SiSn (space group P-3m1)
functional: GFN1-xTB (tight binding)
volume: 26.4 Å^3/atom